[GW (G0W0 from r2SCAN)] MgSiP2 in Pna2_1: calculated least direct gap = 3.01 eV, quasiparticle weight at valence top = 0.76, quasiparticle weight at conduction bottom = 0.79 [observed: MgSiP2 (chalcopyrite, I-42d): band gap = 2.03 eV (298 K, pseudodirect, E perpendicular to c, photoconductivity)]
[r²SCAN] CoMnHf2 in Fm-3m: sizes of spin moments (with spin-orbit coupling, Mn) = 0.47 μB, sizes of spin moments (with spin-orbit coupling, Co) = 1.15 μB
[r²SCAN] Tb3Cu4Ge4 in Immm: permittivity at 633 nm (ε1) = 5.8, permittivity at 633 nm (ε2) = 18
[r2SCAN+rVV10 shifted to the HSE06 gap] Na3CeSb2Te6 in C2/m: refractive index at long wavelengths = 3.11, electronic permittivity = 9.68, refractive index at 589 nm = 3.64, birefringence at long wavelengths = 0.320, birefringence at 589 nm = 0.570, onset of direct absorption at 1 per μm = 2.62 eV
[r²SCAN] K2CuPdF6 in I4/mmm: electron mass (in the ab plane) = 1.7 m_e, electron mass (along c) = 15 m_e
[r2SCAN+rVV10 shifted to the HSE06 gap] Na3TaSeS3 in R3m: refractive index at 589 nm (across c) = 1.77, refractive index at 589 nm (along c) = 1.82
[r2SCAN+U] MoAmSr2O6 in P2_1/c: nearest neighbours (Mo–O) = 1.94 Å, nearest neighbours (Am–O) = 2.25 Å, nearest neighbours (Sr–O) = 2.51 Å
[HSE] ScHBr2 in P6_3/mmc: calculated least direct gap = 3.71 eV, calculated band gap with spin-orbit coupling = 3.50 eV
[r2SCAN+rVV10] AcS2 in P21/c: hole mass (along c) = 0.37 m_e, hole mass (along b) = 0.55 m_e, hole mass (along a) = 5.7 m_e
[r²SCAN] GaRh5Ca2Si2 in P4/mbm: bulk modulus = 147 GPa
[r2SCAN+rVV10] GaLa3Br3 in Pm-3m (remark: metallic, and in good metals electrons carry most of the heat): bulk over shear modulus = 1.84, longitudinal sound speed = 3.98 km/s, transverse sound speed = 2.23 km/s, mean sound speed = 2.48 km/s, Debye temperature = 232 K, minimum lattice thermal conductivity = 0.46 W/(m K)
[r²SCAN] Al3AuCo2 in P4/mmm: shear modulus = 81.6 GPa, Young's modulus = 210 GPa, Poisson ratio = 0.29, density = 8.43 g/cm³, hydrostatic bulk modulus = 165 GPa, universal anisotropy index = 0.46